Computed values

- SrO (P21/c): r2SCAN magnetic moment 0.00 μB per atom
- KNO3 (R-3m): r2SCAN+rVV10 magnetic moment 0.00 μB per atom
- PaCoSi (Pnma): r2SCAN magnetic moment 0.00 μB per atom
- K4BaCu6O12 (Cmmm): r2SCAN+U magnetic moment 0.00 μB per atom
- Zn12TiS13 (I-4): HSE06 (remark: the magnetic order is undecided) magnetic moment 0.00 μB per atom
- orthorhombic YInO3: r2SCAN magnetic moment 0.00 μB per atom
- Sr9B8O7N12 (Pm): r2SCAN+rVV10 magnetic moment 0.00 μB per atom
- ScTi3O8 (P-1): r2SCAN+U (remark: the magnetic order is undecided) magnetic moment 0.08 μB per atom
- Heusler Co2FeGe: r2SCAN magnetic moment 1.50 μB per atom; vs lab value: saturation moment per atom 1.48 μB (Heusler)
- Cu3AuS2 (R-3m): HSE06 magnetic moment 0.00 μB per atom
- Ti2W3N5 (Ama2): PBEsol magnetic moment 0.00 μB per atom
- NaLaCo2O5 (P212121): r2SCAN+U magnetic moment 0.00 μB per atom
- AuHf23O48 (Imm2): r2SCAN magnetic moment 0.00 μB per atom
- CsNiV3O9 (P-6c2): PBEsol (remark: the magnetic order is undecided) magnetic moment 0.14 μB per atom
- CoGe (Pnma): r2SCAN magnetic moment 0.00 μB per atom
- Hf26Fe (I23): r2SCAN (remark: the magnetic order is undecided) magnetic moment 0.00 μB per atom
- CsTlTe (Pnma): r2SCAN magnetic moment 0.00 μB per atom
- RhIr2O6 (P42/mnm): r2SCAN (remark: the magnetic order is undecided) magnetic moment 0.00 μB per atom
- Ca2Fe2O5 (Pbam): r2SCAN+U magnetic moment 0.00 μB per atom
- Li4ZnWO6 (C2/m): HSE06 magnetic moment 0.00 μB per atom
- SrNi7Al8 (P63/mmc): r2SCAN magnetic moment 0.00 μB per atom
- CaYCoRuSi2 (P-4m2): r2SCAN magnetic moment 0.07 μB per atom
- Li17MnTiTa17O36 (Cm): r2SCAN (remark: the magnetic order is undecided) magnetic moment 0.07 μB per atom
- SrYMgTaO6 (P21): r2SCAN magnetic moment 0.00 μB per atom
- BaPaW2N6 (P4/mmm): r2SCAN+rVV10 magnetic moment 0.00 μB per atom
- NdMoN3 (R-3c): r2SCAN (remark: 4f moments left out) magnetic moment 0.00 μB per atom
- Ca2Y2O5 (R-3m): r2SCAN+rVV10 magnetic moment 0.00 μB per atom
- Ti3Pd2Te (I4/mmm): r2SCAN (remark: the magnetic order is undecided) magnetic moment 0.23 μB per atom
- CuGe12Si16P3 (P1): r2SCAN+rVV10 magnetic moment 0.00 μB per atom
- Rb5Ca2Y2TaO10 (C2/m): r2SCAN magnetic moment 0.00 μB per atom
- Ca2MnAl2GeSi2 (P3m1): r2SCAN magnetic moment 0.00 μB per atom
- Ag2Cd2P3S9 (C2/m): HSE06 magnetic moment 0.00 μB per atom